Calculated properties

At the DFT-PBEsol level, a slab model of the (100) surface of CdPb4Te5 (parent-cubic {322} orientation, thickness of about 8 Å, with replacement of the outermost tellurium by sulfur) shows an electron affinity of 4.1 eV.